Calculated properties

- single Mo adatom on Si(100)-(2×1), with one OH and one H on each dimer, and every OH on the same side of the row, allowing chemical reaction with the surface: DFT (PBEsol) (remark: the same calculation in r2SCAN+rVV10 missed its lab check; an atom lies within the surface; it reacts with the surface, and a lower structure may well be missing) binding energy against the free atom (positive if bound) 4.27 eV
- a single Ta adatom on TiN(111), with a full layer of O in the places of the next N, unreacted with the surface: RPBE (remark: the same calculation in r2SCAN+rVV10 missed its lab check; an idealized termination) binding energy against the free atom (positive if bound) 5.28 eV